Calculated properties

| crystal | case | functional | remark | result |
|---|---|---|---|---|
| heavily doped BP (F-43m) with 1.56% substitution of B by C ([C] = 6.7×10²⁰ cm⁻³) | periodically doped with neutral impurities, r2SCAN cell parameters from before doping, excluding SOC | HSE06 on r2SCAN geometries | not checked against measurements; the mass is rough, as the band is strongly mixed | doped-to-undoped band velocity ratio at the Fermi surface, corrected for supercell band folding 1.02 |
| rutile GeO2 (P42/mnm) doped with Mo on 6.25% of the Ge sites (2.2×10²¹ cm⁻³) | periodically doped with neutral impurities, r2SCAN cell parameters from before doping, excluding SOC | TASK on r2SCAN geometries | not checked against measurements | zone-folding-corrected conduction-band group velocity relative to the undoped band's, at the Fermi level that one electron per dopant would give 1; conduction-band unfolding weight at the nominal Fermi energy for one electron per impurity 88 %; fraction of conduction-band weight on molybdenum at the level one electron per dopant would fill to 2.8 %; contribution of the replaced host atom to the conduction band before doping, at the Fermi level for one electron per dopant 3.5 % |
| GaN (space group P63mc) doped with 2.7×10²¹ cm⁻³ Y (6.25% of the Ga sublattice) | periodically doped with neutral impurities, r2SCAN cell parameters from before doping, excluding SOC | HSE06 on r2SCAN geometries | not checked against measurements | zone-folding-corrected conduction-band group velocity relative to the undoped band's, at the Fermi level that one electron per dopant would give 0.97; conduction-band unfolding weight at the nominal Fermi energy for one electron per impurity 88 %; fraction of conduction-band weight on yttrium at the level one electron per dopant would fill to 3.7 %; contribution of the replaced host atom to the conduction band before doping, at the Fermi level for one electron per dopant 2.1 % |
| Si3Ge (P-4m2) doped with tin to 3.8×10²⁰ cm⁻³ (1.04% of the silicon sites) | ordered alloy host, neutral dopants in a periodic supercell, site with 2 Si and 2 Ge neighbors, lattice fixed at undoped r2SCAN values, C2v site, without spin-orbit coupling | LAK on r2SCAN geometries | not checked against measurements; another form is close in energy, and other methods may prefer it | zone-folding-corrected conduction-band group velocity relative to the undoped band's, at the Fermi level that one electron per dopant would give 1; conduction-band unfolding weight at the nominal Fermi energy for one electron per impurity 99 %; fraction of conduction-band weight on tin at the level one electron per dopant would fill to 0.8 %; contribution of the replaced host atom to the conduction band before doping, at the Fermi level for one electron per dopant 0.7 % |
| heavily doped InAs (F-43m) with 3.12% substitution of In by Zr ([Zr] = 5.6×10²⁰ cm⁻³) | periodic array of neutral dopants, at the undoped r2SCAN+rVV10 lattice, site symmetry 222, no spin-orbit coupling | TASK on r2SCAN geometries | not checked against measurements; another form is close in energy, and other methods may prefer it; the band is ill-defined at some k-points; dopant states pin the Fermi level, so the carrier count is an estimate | zone-folding-corrected conduction-band group velocity relative to the undoped band's, at the Fermi level that one electron per dopant would give 0.88 |
| α-Ga2O3 (R-3c) with W at 6.25% of the Ga positions and a dopant density of 2.6 × 10²¹ /cm³ | periodically doped with neutral impurities, r2SCAN cell parameters from before doping, excluding SOC | TASK on r2SCAN geometries | not checked against measurements | zone-folding-corrected conduction-band group velocity relative to the undoped band's, at the Fermi level that one electron per dopant would give 0.97; conduction-band unfolding weight at the nominal Fermi energy for one electron per impurity 92 %; fraction of conduction-band weight on tungsten at the level one electron per dopant would fill to 3.3 %; contribution of the replaced host atom to the conduction band before doping, at the Fermi level for one electron per dopant 3.3 % |
| heavily doped GaSb (F-43m) with 3.12% substitution of Ga by Hg ([Hg] = 5.5×10²⁰ cm⁻³) | periodically repeated neutral impurity, at the pure host's r2SCAN+rVV10 lattice constants, SOC not included | TASK on r2SCAN geometries | not checked against measurements | doped-to-undoped band velocity ratio at the Fermi surface, corrected for supercell band folding 0.99; spectral weight retained by the unfolded band at EF 86 %; Hg-derived fraction of the band at the Fermi level EF 3.5 %; projected weight of the undoped band on the atom to be replaced, at the Fermi surface 0.7 % |
| heavily doped BP (F-43m) with 1.56% substitution of B by Si ([Si] = 6.7×10²⁰ cm⁻³) | periodically doped with neutral impurities, r2SCAN cell parameters from before doping, excluding SOC | HSE06 on r2SCAN geometries | not checked against measurements | doped-to-undoped band velocity ratio at the Fermi surface, corrected for supercell band folding 0.99; spectral weight retained by the unfolded band at EF 97 %; Si-derived fraction of the band at the Fermi level EF 2.5 %; projected weight of the undoped band on the atom to be replaced, at the Fermi surface 0.6 % |